| Compound | Symmetry | Method | Remark | Mixing enthalpy with respect to I41/a BaWO4 and I41/a SrWO4 [meV/atom] |
|---|---|---|---|---|
| ordered Ba0.5Sr0.5WO4 | I-4 | PBE0 | doubtful: it includes the strain energy of another functional's geometry | 8.935 |